According to r2SCAN meta-GGA, CdSSeZn in P6_3mc, #186 ((10-10) in-plane biaxial strain of +2%, no out-of-plane cell relaxation) has a strain energy per atom of 7.780 meV per atom and a ⟨σ_∥⟩ (tension positive) of 2.713 GPa.